Simulation summary

compound  space group  system  theory  remark  result  measured
Ag7NaO4  R-3m, rhombohedral  -  MACE-MPA-0 (machine-learned potential)  -  lowest optical-branch frequency at the BZ center (negative for an imaginary mode) -41.81 cm-1  -
MoS2 (molybdenum(IV) sulfide)  -  2D form, uniaxial strain ε_yy = -0.8%, y in-plane and ⊥ shortest lattice vector  REBO (force field)  -  lowest optical-branch frequency at the BZ center (negative for an imaginary mode) 282.4 cm-1  -
KRbCl2  P4/mmm, tetragonal  +1% uniaxial deformation along [100]  r²SCAN  -  lowest optical-branch frequency at the BZ center (negative for an imaginary mode) 46.05 cm-1; mean clamped-ion dielectric constant 2.239; direction-averaged n(0) 1.496  -
AlCl3 (aluminum trichloride)  C2/m, monoclinic  pressure: 4 GPa  PBE+D3(BJ)  -  lowest optical-branch frequency at the BZ center (negative for an imaginary mode) 126.0 cm-1; mean clamped-ion dielectric constant 3.443; direction-averaged n(0) 1.855  AlCl3 (C2/m) at ambient pressure: refractive index 1.56 (at 589 nm)
hcp cobalt metal  -  -  GGA-PBE  -  lowest optical-branch frequency at the BZ center (negative for an imaginary mode) 151.1 cm-1  -
NiPtCo2Fe4  Amm2, orthorhombic  -  EAM (force field)  doubtful: it relaxed to a cell whose proportions differ from the given one's by over 8%  lowest optical-branch frequency at the BZ center (negative for an imaginary mode) 108.8 cm-1  -
CuZnSi2O6  R3  -  SevenNet-l3i5 (machine-learned potential)  -  lowest optical-branch frequency at the BZ center (negative for an imaginary mode) 130.0 cm-1  -
Pb5STe4  I4/mmm, tetragonal  -  PET-OMat-S (machine-learned potential)  -  lowest optical-branch frequency at the BZ center (negative for an imaginary mode) -83.79 cm-1  -